Relaxed structures from a DFT study of N on O's site next to interstitial H in SnO (P4/nmm)

They can include metastable forms, forms that only their symmetry keeps from distorting, and reference structures, such as a clean host or a free molecule. Many lattices were held, and may come from another functional. Learned potentials proposed many of the starting structures, and made any amorphous part.

A supercell with the defect (1 H, 1 N, 59 O and 60 Sn atoms), relaxed in r2SCAN:
121
Lattice="-3.8079 -7.6159 9.8774 7.6159 3.8079 9.8774 -7.6159 11.4238 0" pbc="T T T"
Sn -2.386 4.753 1.238
Sn -0.92 -0.912 3.783
Sn -4.803 2.851 3.778
Sn -0.883 2.883 3.799
Sn -4.814 6.593 3.78
Sn -0.95 6.645 3.806
Sn -4.758 10.444 3.771
O -0.944 -2.814 4.919
O -2.816 -0.877 4.936
O -2.832 2.872 4.864
O -6.728 6.623 4.933
O -2.893 6.582 4.907
O -4.795 8.489 4.897
O -6.626 10.481 4.949
O -4.733 12.391 4.871
O -4.759 0.997 4.952
O -0.882 1.006 4.95
O 1.025 2.905 4.954
O -4.827 4.707 4.977
O -0.917 4.76 4.974
O -1.015 8.512 4.953
O -2.912 10.424 4.986
Sn -2.822 -2.804 6.099
Sn -2.832 1.002 6.076
Sn 1.017 0.978 6.087
Sn -6.744 4.713 6.077
Sn -2.871 4.723 6.087
Sn 0.995 4.797 6.116
Sn -6.675 8.55 6.075
Sn -2.91 8.502 6.092
Sn -2.887 12.375 6.096
Sn -4.638 -4.78 8.71
Sn -4.691 -0.922 8.693
Sn -0.871 -0.866 8.701
Sn -8.57 2.735 8.738
Sn -4.823 2.783 8.717
Sn -0.952 2.864 8.718
Sn 2.883 3.001 8.734
Sn -8.515 6.63 8.692
Sn -4.804 6.602 8.709
Sn -1.066 6.559 8.67
Sn -4.748 10.521 8.703
Sn -1.078 10.533 8.675
Sn -0.969 14.319 8.734
Sn 2.819 6.75 8.815
O -1.117 8.532 9.691
O -0.865 -2.803 9.789
O -2.749 -0.874 9.847
O 2.886 1.046 9.8
O -2.915 2.787 9.82
O -8.536 4.687 9.807
O 0.744 6.583 9.841
O -4.768 8.547 9.816
O -2.726 -4.767 9.914
O -4.517 -2.831 9.856
O -6.58 -1.098 9.883
O 1.017 -0.889 9.893
O -4.784 0.892 9.9
O -0.873 1.03 9.913
O -6.709 2.74 9.933
O -10.454 2.792 9.878
O 1.008 2.958 9.866
O 4.741 3 9.913
O -4.84 4.677 9.853
O -1.056 4.667 9.915
O 6.751 4.785 9.894
O -6.675 6.641 9.903
O -2.939 6.572 9.887
O 4.909 6.779 9.879
O -2.913 10.506 9.931
O 0.715 10.521 9.859
O -1.07 12.464 9.87
O -8.585 0.799 9.958
O 2.878 4.925 9.984
N 2.568 8.56 10.021
H 3.041 8.591 10.932
Sn -2.78 -6.693 11.028
Sn -2.654 -2.818 11.013
Sn 0.994 -2.838 11.006
Sn -2.837 0.961 11.033
Sn 1.021 1.034 11.026
Sn 4.715 1.028 11.04
Sn -6.695 4.693 11.033
Sn -2.932 4.68 11.032
Sn -2.913 8.539 10.987
Sn 0.624 8.545 11
Sn 0.864 12.336 11.039
Sn -6.672 0.841 11.066
Sn 0.89 4.797 11.055
Sn 4.799 4.862 11.063
Sn -1.02 6.599 13.649
Sn -0.996 10.472 13.646
Sn -0.91 -4.709 13.659
Sn -0.916 -0.893 13.688
Sn 2.898 -0.913 13.676
Sn -4.824 2.814 13.673
Sn -0.974 2.834 13.69
Sn 2.881 2.902 13.656
Sn -4.78 6.656 13.675
O -1.017 8.526 14.75
O 0.958 -4.716 14.849
O -0.906 -2.782 14.823
O -2.845 -0.92 14.81
O 1.01 -0.888 14.823
O 2.918 1.01 14.808
O -2.926 2.807 14.811
O 0.976 2.861 14.799
O -4.827 4.725 14.807
O 0.879 6.617 14.794
O -4.732 8.584 14.809
O 4.77 -0.927 14.878
O -0.947 0.975 14.905
O -1.005 4.691 14.863
O -2.91 6.608 14.85
Sn 0.986 -2.806 15.985
Sn -2.892 0.945 15.999
Sn 0.998 0.992 15.993
Sn -2.913 4.71 15.99
Sn 0.929 4.741 15.98
Sn -2.857 8.548 15.972
Sn -1.004 2.754 18.687
